DFT results

δ′-niobium nitride, +2% biaxial strain in the (0001) plane
functional: GGA-PBEsol
out-of-plane strain normal to (0001): -1.080 %

GeSi3 (P3m1, no. 156), -1.6% biaxial strain in the (0001) plane
functional: GGA-PBEsol
out-of-plane strain normal to (0001): 0.591 %

B2NP (P3m1), -1.5% biaxial strain in the (0001) plane
functional: GGA-PBEsol
out-of-plane strain normal to (0001): 0.329 %

InGaN2 (R-3m, no. 166), -2% biaxial strain in the (0001) plane
functional: GGA-PBEsol
out-of-plane strain normal to (0001): 0.949 %